Compound	System	Theory	Remark	Energy above the polar Pca2_1 film [meV per formula unit]
vacancy-compensated Sr-doped ZrO₂ in the antipolar Pbca structure, 3.12% Sr on cation sites, 1.56% V_O on O sites	on a (001) polar-phase template at -1% epitaxial strain, in its own energetically favored orientation, one Zr₃₁SrO₆₃ quasirandom configuration	LDA	not checked against measurements	-16.3
vacancy-compensated Sc-doped ZrO₂ in the antipolar Pbca structure, 6.25% Sc on cation sites, 1.56% V_O on O sites	on a (111) polar-phase template at +2% epitaxial strain, in its own energetically favored orientation, one Zr₃₀Sc₂O₆₃ quasirandom configuration	r2SCAN	not checked against measurements	3.0